Computed values

Compound  Space group  System  Theory  Result
orthorhombic Sc3CoAg2  Cmmm  (010) slab, film 20.5 angstroms in thickness  hybrid DFT (HSE06)  calculated E_g 0.0 eV
nine-layer rhombohedral BaRuO3  -  niobium at the ruthenium position (site 1 of 2), on 1 of 6 sublattice sites  DFT (r2SCAN)  electronic density of states near the Fermi level (within about 0.4 eV) 0.514 states/eV per atom
monoclinic In4Al2N5As  Cm  neutral indium vacancy (site 1 of 4), 36-atom supercell  DFT-PBEsol  electronic density of states near the Fermi level (within about 0.4 eV) 0.209 states/eV per atom
Ga3Al4PAs6  Cm  Cd substituting for Ga (next to 2 As and 2 P), 1 in 6  DFT (r2SCAN)  substitution energy 1.4 eV
orthorhombic ordered Hg0.25Zn0.75Se0.25Te0.75  Amm2  gallium at the zinc position (next to 1 Se and 3 Te), on 1 of 12 sublattice sites  r2SCAN+D3(BJ)-ATM  substitution energy 1.1 eV
NaLiMnI4  I-4  -  DFT-PBEsol  single-crystal elastic constant C33 7.48 GPa; single-crystal elastic constant C44 2.95 GPa; maximum spin magnetic moment on a single atom 4.364 μ_B; Poisson's ratio ν_H in the Hill approximation 0.371; longitudinal wave speed c_L in a polycrystal 1.576 km s⁻¹; transverse sound velocity v_t of the polycrystalline aggregate 0.714 km s⁻¹
rhombohedral KInCl3  R-3  -  SOGGA  shear modulus (VRH average) 5.72 GPa; isotropic Young's modulus in the Voigt–Reuss–Hill (VRH) scheme 15.58 GPa; single-crystal elastic constant C11 32.49 GPa; single-crystal elastic constant C12 18.76 GPa
orthorhombic Sr8Pd12Cu4SnSb15  Imm2  -  hybrid DFT (HSE06)  electronic density of states near the Fermi level (within about 0.4 eV) 0.330 states/eV per atom